First-principles data

crystal, space group, system, functional, remark, result
ScHfTi2Sb2, I4mm, "Ta on the Ti site (Ta_Ti), sublattice concentration 1/10", DFT (r2SCAN), -, lattice parameter along the a axis 3.999 Å; unit-cell edge length c 15.38 Å; average nearest-neighbor distance at the 8-coordinate dopant site 2.856 Å; relative change in volume per atom 0.125 %
PuPt5, F-43m, "Pd on the Pt site (Pd_Pt) (6-fold site), sublattice concentration 1/20", MACE-MPA-0 (machine-learned potential), not the ground state, energy of substitution 0.10 eV